{"compound": "monoclinic cobalt monogermanide (100)", "system": "thickness t = 11.4 Å", "method": "DFT (r2SCAN)", "mean density of states in a window of roughly ±0.2 eV centred on EF [states/eV per atom]": 0.618}
{"compound": "tetragonal tungsten disilicide (001)", "space_group": "I4/mmm, #139", "system": "thickness t = 3.9 Å", "method": "DFT (r2SCAN)", "work function [eV]": 4.57, "measured": "WSi2 (I4/mmm): work function = 4.7 eV (300 K)"}
{"compound": "rhombohedral bismuth selenide", "space_group": "R-3m, #166", "system": "freestanding sheet, 2 layers thick", "method": "r2SCAN+D3(BJ)", "average nearest-neighbor distance [Å]": 2.895, "vertical distance between the top and bottom atoms [Å]": 16.78, "average layer-to-layer distance [Å]": 9.795}
{"compound": "ordered HgTe0.5Se0.5", "space_group": "P-4m2, #115", "method": "DFT-PBEsol", "volume per atom [Å3/atom]": 31.7}
{"compound": "molybdomenite (lead selenite)", "system": "freestanding sheet, 2 layers thick", "method": "DFT (LDA)", "E_vac − E_VBM [eV]": 6.19}
{"compound": "Cu2AlN2I", "space_group": "I-4m2, #119", "method": "PET-OMAD-S (machine-learned potential)", "volume per atom [Å3/atom]": 13.0}
{"compound": "SnGe7Si4", "space_group": "P3m1, #156", "system": "neutral Si-on-Ge antisite defect (site 4 of 7), vs. pure elements, 48 atoms/cell", "method": "DFT (r2SCAN)", "remark": "doubtful: it includes the strain energy of another functional's geometry", "formation energy E_f [eV]": 0.02}
{"compound": "ordered Ta0.5Nb1.5Mo (11-20)", "space_group": "P-3m1, #164", "system": "thickness t = 9.1 Å", "method": "DFT-PBE", "remark": "doubtful", "mean density of states in a window of roughly ±0.2 eV centred on EF [states/eV per atom]": 0.967}
{"compound": "TaWSi4 (010)", "space_group": "Cmmm, #65", "system": "thickness t = 8.0 Å", "method": "optB86b-vdW", "remark": "doubtful: it includes the strain energy of another functional's geometry", "surface energy σ [J/m2]": 2.42}
{"compound": "CuZn", "space_group": "R-3m, #166", "system": "In atom occupying a Zn lattice site, 1 of 16 replaced", "method": "DFT-PBEsol", "a [Å]": 2.637, "c-axis lattice parameter [Å]": 12.57, "average bond length at the dopant site (12 nearest neighbors) [Å]": 2.684, "volume change per atom [%]": 2.135}
{"compound": "TiHf2NbO8", "space_group": "C2/m, #12", "system": "neutral O vacancy defect (next to 1 Hf, 1 Nb and 1 Ti), calculated in a cell of 36 atoms", "method": "DFT (r2SCAN)", "mean density of states in a window of roughly ±0.4 eV centred on EF [states/eV per atom]": 0.237}
{"compound": "2H-silicon carbide (10-10)", "system": "13.4 Å film with H-terminated surfaces", "method": "PBE+rVV10L", "CBM depth below vacuum [eV]": 2.37}